First-principles data

Ni2 Se1 Ta1 Te1 (space group Pnma), crystal structure from r2SCAN, cell edges b, a, c in order of increasing length / r²SCAN + Boltzmann transport with a constant mean free path (remark: this method missed its lab check; without dispersion, so weakly bound layers or chains may lie too far apart; so anisotropic that a polycrystal's value can lie far from the mean; numerically unsure, as it hardly conducts in one direction) / 1/(e·abs(mean R_H)) at 295 K 1.72 ×10²² cm⁻³
NiB (space group Cmcm), r2SCAN structure, axes a < c < b / r²SCAN + Boltzmann transport with a constant mean free path (remark: this method missed its lab check) / 1/(e·abs(mean R_H)) at 295 K 4.08 ×10²² cm⁻³ / Hall mobility per nm of mean free path at 295 K 1.41 cm² V⁻¹ s⁻¹